DFT-HSE06 gives Ga2SiSe (No. 122) an average volume per atom of 23.4 Å³ per atom. DFT-HSE06 gives Ti5Pd (P4/mmm) a DOS within ~0.2 eV of EF of 0.697 states/eV per atom, a Hill-averaged shear modulus GH of 66.65 GPa, a modulus of elasticity (Hill average) of 171.6 GPa, a stiffness matrix element C11 of 246.5 GPa, a stiffness matrix element C12 of 51.60 GPa and a stiffness matrix element C13 of 105.8 GPa. PET-MAD-S 1.6 (machine-learned potential) predicts that Mg4ZnCu3 (No. 123) has a Hill-averaged shear modulus GH of 31.87 GPa, a modulus of elasticity (Hill average) of 82.83 GPa, a stiffness matrix element C11 of 136.1 GPa, a stiffness matrix element C12 of 7.93 GPa, a stiffness matrix element C13 of 62.29 GPa and a stiffness matrix element C33 of 82.61 GPa. DD-RSH-CAM predicts that ZnInPS (R3m) (on the lattice of ZnGaPS) has a calculated E_gap of 2.15 eV. DFT-PBEsol predicts that Al2NP (P3m1) (remark: without LO-TO splitting) has a top zone-centre optical mode of 644 cm-1. DFT-PBEsol predicts that Mg2HfTiO6 (No. 146) has a S-wave velocity of the polycrystalline material of 3.779 km/s and a Debye temperature derived from elastic moduli of 567.2 K. DFT-PBEsol gives RbYIn2F6 (No. 146) a CBM effective mass of 0.58 m_0. PET-MAD-S 1.6 (machine-learned potential) gives ordered HgS0.875Se0.125 (No. 156) (remark: without LO-TO splitting) a top zone-centre optical mode of 276 cm-1. DFT-PBEsol predicts that BaCdH2O2F2 (Pm) has a CBM effective mass of 0.46 m_0. DFT-PBEsol predicts that InGa5BP7 (R3m) (on the lattice of InGa5BAs7) (remark: without LO-TO splitting) has a top zone-centre optical mode of 645 cm-1. CHGNet 0.3.0 (machine-learned potential) gives TiMoGe2Si2 (No. 38) ([001] axis strained uniaxially by -2%) a softest optical mode frequency at q = 0 (negative if unstable) of -77.10 cm-1. SG4 predicts that ordered LuCl1.5I1.5 (No. 174) (same cell size and shape as La2Cl3I3) has a calculated E_gap of 2.94 eV. r2SCAN+D3(BJ) predicts that HfPt3S8 (No. 164) ((0001) biaxial strain, ε = +3%) has a softest optical mode frequency at q = 0 (negative if unstable) of 22.43 cm-1. TASK gives NaC2S2 (No. 12) a calculated smallest direct gap of 1.940 eV. HISS predicts that In4PAs2Sb (P-4m2) has a CBM effective mass of 0.05 m_0. AM05 gives Cs2GaCl5 (No. 107) an average volume per atom of 36.0 Å³ per atom.